Computed values

According to PBEsol, Co<sub>3</sub>Fe<sub>5</sub>Ni<sub>2</sub> (Cmmm) (+2% biaxial strain in (001), no Poisson relaxation) has a near-Fermi-level density of states (DOS, window half-width ≈ 0.2 eV) of 1.058 states/eV per atom, a spin polarization near the Fermi level of -62.87 %, a largest local spin magnetic moment μ<sub>spin</sub> of 2.604 Bohr magnetons and a mean in-plane stress (negative in compression) of 7.191 GPa.
At the PBEsol level, delta′-NNb (+3% [0001] uniaxial strain) shows a near-Fermi-level density of states (DOS, window half-width ≈ 0.2 eV) of 0.194 states/eV per atom, a mean carrier speed at the Fermi energy of 4.161 10⁵ m/s, an elastic strain energy of 16.15 meV per atom and a tension-positive uniaxial stress of 16.81 GPa.
At the r2SCAN+rVV10 level, Ge2S3Se (P3m1) shows a near-Fermi-level density of states (DOS, window half-width ≈ 0.2 eV) of 0.102 states/eV per atom.
At the WC level, WC-type CV ((0001) in-plane biaxial strain of +1%) shows a near-Fermi-level density of states (DOS, window half-width ≈ 0.2 eV) of 0.710 states/eV per atom, a mean carrier speed at the Fermi energy of 2.747 10⁵ m/s, a spin polarization near the Fermi level of -8.68 %, a largest local spin magnetic moment μ<sub>spin</sub> of 0.629 Bohr magnetons, an elastic strain energy of 2.982 meV per atom and a mean in-plane stress (negative in compression) of 5.172 GPa.
At the WC level, MnCo2Ge (Fm-3m) shows a near-Fermi-level density of states (DOS, window half-width ≈ 0.2 eV) of 0.316 states/eV per atom, a mean carrier speed at the Fermi energy of 5.098 10⁵ m/s, a spin polarization near the Fermi level of 98.17 % and a largest local spin magnetic moment μ<sub>spin</sub> of 2.962 Bohr magnetons. When it is measured, the ordered moment is 3.6 μB (L21, for Mn).
At the PBE level, Au<sub>4</sub>C<sub>3</sub> (R-3m) (pressure: 2.5 GPa) shows a near-Fermi-level density of states (DOS, window half-width ≈ 0.2 eV) of 0.424 states/eV per atom.
At the PBEsol level, Co<sub>2</sub>Ti (Fd-3m) (at the lattice parameters of ZrCo<sub>2</sub>) shows a near-Fermi-level density of states (DOS, window half-width ≈ 0.2 eV) of 1.399 states/eV per atom, a spin polarization near the Fermi level of -39.54 % and a largest local spin magnetic moment μ<sub>spin</sub> of 0.948 Bohr magnetons.
At the rSCAN level, Co<sub>3</sub>Ni<sub>3</sub>Pt<sub>2</sub> (P-4m2) ((001) in-plane biaxial strain of -0.8%) shows a near-Fermi-level density of states (DOS, window half-width ≈ 0.2 eV) of 0.775 states/eV per atom, a spin polarization near the Fermi level of -60.47 % and a largest local spin magnetic moment μ<sub>spin</sub> of 2.089 Bohr magnetons.
According to PBEsol, As<sub>2</sub>GaIn<sub>2</sub>N (P3m1) has a near-Fermi-level density of states (DOS, window half-width ≈ 0.2 eV) of 0.108 states/eV per atom.
According to rev-vdW-DF2, CoGeNiSi (P2<sub>1</sub>) (+2% biaxial strain in (001), no Poisson relaxation) has a near-Fermi-level density of states (DOS, window half-width ≈ 0.2 eV) of 0.522 states/eV per atom.
At the PBE level, B2 CoFe ((001) in-plane biaxial strain of -3.6%) shows a near-Fermi-level density of states (DOS, window half-width ≈ 0.2 eV) of 0.734 states/eV per atom, a mean carrier speed at the Fermi energy of 3.741 10⁵ m/s, a spin polarization near the Fermi level of -59.36 %, a largest local spin magnetic moment μ<sub>spin</sub> of 2.745 Bohr magnetons, an elastic strain energy of 24.03 meV per atom and a mean in-plane stress (negative in compression) of -7.986 GPa. Measurements on unstrained Fe0.5Co0.5 (B2, Pm-3m) find an ordered moment of 3 μB (for Fe, ordered alloy, approximate value, polarised neutron diffraction).
At the PBE level, TaTi3Si4 (Pmmm) (+0.8% uniaxial strain along [100]) shows a near-Fermi-level density of states (DOS, window half-width ≈ 0.2 eV) of 0.585 states/eV per atom.
At the r2SCAN level, Se<sub>3</sub>SrZr (P6<sub>3</sub>/mmc) (pressure: 0.5 GPa) (remark: doubtful) shows a near-Fermi-level density of states (DOS, window half-width ≈ 0.2 eV) of 0.103 states/eV per atom.
According to PBE, fcc Al has a near-Fermi-level density of states (DOS, window half-width ≈ 0.2 eV) of 0.382 states/eV per atom and a mean carrier speed at the Fermi energy of 15.10 10⁵ m/s.
According to r2SCAN, ThSn (Pm-3m) has a near-Fermi-level density of states (DOS, window half-width ≈ 0.2 eV) of 1.621 states/eV per atom and a mean carrier speed at the Fermi energy of 3.643 10⁵ m/s.
At the r2SCAN level, Pt (Fm-3m) shows a near-Fermi-level density of states (DOS, window half-width ≈ 0.2 eV) of 1.747 states/eV per atom, a mean carrier speed at the Fermi energy of 4.293 10⁵ m/s, a polycrystalline shear modulus in the Voigt-Reuss-Hill approximation of 54.93 GPa, a Young's modulus E in the Hill approximation of 154.5 GPa, a single-crystal elastic constant C11 of 334.4 GPa and a single-crystal elastic constant C12 of 244.4 GPa. Experiment gives Pt (Fm-3m) a shear modulus of 62 GPa, a Young's modulus of 168 GPa (isotropic), a C11 of 347 GPa (cubic, single crystal, 298 K) and a C12 of 250.7 GPa (cubic, single crystal).
At the r2SCAN level, ZrPt3Si3Ge (Pm) shows a near-Fermi-level density of states (DOS, window half-width ≈ 0.2 eV) of 0.415 states/eV per atom.
At the PBEsol level, RuTa (Pm-3m) (at the lattice parameters of ZrRu) shows a near-Fermi-level density of states (DOS, window half-width ≈ 0.2 eV) of 1.681 states/eV per atom, a single-crystal elastic constant C11 of 68.54 GPa, a single-crystal elastic constant C12 of 250.0 GPa and a single-crystal elastic constant C44 of 57.47 GPa.
According to PBE, PdNiSi4 (R-3m) has a near-Fermi-level density of states (DOS, window half-width ≈ 0.2 eV) of 0.344 states/eV per atom.
At the LDA level, ordered Zr<sub>1.5</sub>Ti<sub>1.5</sub>Hg (R32) ((10-10) in-plane biaxial strain of +2%) shows a near-Fermi-level density of states (DOS, window half-width ≈ 0.2 eV) of 0.755 states/eV per atom, an elastic strain energy of 9.601 meV per atom and a mean in-plane stress (negative in compression) of 4.157 GPa.
At the PBE level, Bi<sub>2</sub>Co<sub>4</sub>LiP (P4/mmm) shows a near-Fermi-level density of states (DOS, window half-width ≈ 0.2 eV) of 1.090 states/eV per atom.
At the PBEsol level, AgAuCu<sub>2</sub> (P3m1) ((10-10) in-plane biaxial strain of +2.4%) shows a near-Fermi-level density of states (DOS, window half-width ≈ 0.2 eV) of 0.304 states/eV per atom and a mean carrier speed at the Fermi energy of 11.00 10⁵ m/s.
According to PBE+rVV10L, CaCd<sub>2</sub>S<sub>3</sub> (Cmmm) has a near-Fermi-level density of states (DOS, window half-width ≈ 0.2 eV) of 0.170 states/eV per atom.
At the PBE level, InS<sub>2</sub>Ta (P-6m2) (+1.5% strain along the [1-100] axis, no transverse cell relaxation) shows a near-Fermi-level density of states (DOS, window half-width ≈ 0.2 eV) of 0.319 states/eV per atom, a mean carrier speed at the Fermi energy of 5.103 10⁵ m/s, an elastic strain energy of 2.189 meV per atom and a tension-positive uniaxial stress of 2.063 GPa.
According to optB86b-vdW, HfTiC (R3m) (+1% biaxial strain in the (10-10) plane) has a near-Fermi-level density of states (DOS, window half-width ≈ 0.2 eV) of 0.607 states/eV per atom and a mean carrier speed at the Fermi energy of 3.131 10⁵ m/s.
At the RPBE level, Ag<sub>2</sub>AuPtZn<sub>4</sub> (Pmmm) shows a near-Fermi-level density of states (DOS, window half-width ≈ 0.2 eV) of 0.287 states/eV per atom.
At the PBE level, CsCl-type AuLi (Pm-3m) shows a near-Fermi-level density of states (DOS, window half-width ≈ 0.2 eV) of 0.240 states/eV per atom, a mean carrier speed at the Fermi energy of 11.07 10⁵ m/s, a single-crystal elastic constant C11 of 58.36 GPa, a single-crystal elastic constant C12 of 58.41 GPa and a single-crystal elastic constant C44 of 39.20 GPa.
At the PBE level, CuLi<sub>4</sub>MnO<sub>4</sub> (P2/m) shows a near-Fermi-level density of states (DOS, window half-width ≈ 0.2 eV) of 0.300 states/eV per atom, a spin polarization near the Fermi level of -99.64 % and a largest local spin magnetic moment μ<sub>spin</sub> of 3.096 Bohr magnetons.
According to PBE+D3(BJ), SnCuPF (P4/mmm) has a near-Fermi-level density of states (DOS, window half-width ≈ 0.2 eV) of 0.146 states/eV per atom.
According to PBE+D3, GaSbTe<sub>3</sub> (R3m) has a near-Fermi-level density of states (DOS, window half-width ≈ 0.2 eV) of 0.327 states/eV per atom.
According to optB88-vdW, SrNbO3 (P4/mbm) (-0.8% uniaxial strain along [001]) has a near-Fermi-level density of states (DOS, window half-width ≈ 0.2 eV) of 0.245 states/eV per atom.
At the LDA level, AlBHf<sub>6</sub>Sb (P-6) shows a near-Fermi-level density of states (DOS, window half-width ≈ 0.2 eV) of 0.493 states/eV per atom.